Calculated properties

Crystal & Space group & Method & Volume [Å³ per atom] \\
\hline
Mn3Nb6O11 & P-3m1 & DFT-r2SCAN & 12.2 \\
NaPd3InSn & P3m1 & DFT-r2SCAN & 20.4 \\
Ba2Hg5Sn3 & Ibam & r2SCAN+rVV10 & 28.7 \\
GaAlAsP & R3m & DFT-r2SCAN & 21.6 \\